## La_Hf–V_O complex at the 180° (110) domain wall in orthorhombic Pca2_1 Hf₀.₅Zr₀.₅O₂, tetragonal pattern inverted, polar layers in registry, alternating cation planes along c, charge state +1, defect components at fractional (0, 0, 0) and (0.25, -0.25, -0.25) of the non-polar parent, O site with 3-fold coordination, 74 Å² of wall area per defect, wall motion with oxygen crossing the cation plane
PBEsol on r²SCAN+rVV10 geometries results
remark: not checked against measurements; depends on the cell's width
barrier for the same area of wall without the defect: 0.256 eV